Simulation summary

| Compound | Space group | Method | Bulk modulus B [GPa] |
|---|---|---|---|
| beta-Nb2C | - | r2SCAN | 251 |
| ordered Mg0.8Cd0.2S | P3m1, no. 156 | r2SCAN | 60 |
| Cl3 S3 Ti1 Zr2 | Pmmn, no. 59 | r²SCAN+rVV10 | 39 |
| Ge3 Nd2 Zn6 | P-62m, no. 189 | r2SCAN | 86 |